First-principles data

compound & case & theory & remark & result \\
\hline
amorphous-phase InGaZnO₄ & In atom (neighbours O at 2.03, 2.12 and 2.21 Å; nearest metal Ga at 3.00 Å; 3.94 Å from the defect) with the most spin in its sphere at an O vacancy holding one H (charge 0; as H on metal; the missing O was bonded to 3 In and 1 Zn; nearest metals In at 2.1 Å, Zn at 2.3 Å, In at 2.5 Å, In at 2.8 Å and Ga at 3.0 Å) & r2SCAN meta-GGA & not checked against measurements; a learned potential made the glass; this method's Ga and In couplings were 30 to 70% too small in two measured radicals; the isotropic part lacks core polarization; this form is never the stable one in HSE06 & isotropic ¹¹⁵In HFCC 6518 MHz; principal value of A(¹¹⁵In) with the smallest magnitude 6425 MHz; principal ¹¹⁵In hyperfine coupling constant of intermediate magnitude 6429 MHz; largest-magnitude eigenvalue of the In-115 hyperfine matrix 6700 MHz \\
amorphous mixed oxide of indium, gallium and zinc in the atomic proportions 3:1:2 & In atom (neighbours O at 2.08, 2.10, 2.13, 2.21, 2.35 and 2.56 Å; nearest metal Zn at 3.08 Å; 3.9 Å from the defect) at interstitial H (charge 0; as H on metal; nearest metals Zn at 1.7 Å, Zn at 1.9 Å, Zn at 2.7 Å, In at 3.0 Å and Zn at 3.1 Å) & LAK on r2SCAN geometries & a learned potential made the glass; the structure isn't a minimum in HSE06; the isotropic part lacks core polarization; this form is never the stable one in HSE06 & isotropic ¹¹⁵In HFCC 63.6 MHz; principal value of A(¹¹⁵In) with the smallest magnitude 57.9 MHz; principal ¹¹⁵In hyperfine coupling constant of intermediate magnitude 58.4 MHz; largest-magnitude eigenvalue of the In-115 hyperfine matrix 74.6 MHz \\
amorphous mixed oxide of indium, gallium and zinc in the atomic proportions 3:1:1 & metal with the most spin at an O vacancy (charge +1) & LAK on r2SCAN geometries & not checked against measurements; a learned potential made the glass; the isotropic part lacks core polarization; such forms are almost never the stable ones; some sites may ionize in a larger cell; some sites aren't minima in HSE06 & isotropic ¹¹⁵In hyperfine coupling (mean over 16 sites where that is In) 2481 MHz; isotropic hyperfine coupling constant (hfcc) of indium-115, minimum for the 16 sites in which that atom is indium 1148 MHz; isotropic ¹¹⁵In HFCC (maximum over 16 sites with In as that atom) 6808 MHz; scatter (1σ) of the isotropic ¹¹⁵In hyperfine coupling (over 16 sites where that is In) 1416 MHz; isotropic ¹¹⁵In hyperfine coupling (mean over the 12 sites where it's bonded to 4 O) 2391 MHz; isotropic ¹¹⁵In hyperfine coupling (mean over the 3 sites where it's bonded to 5 O) 1396 MHz \\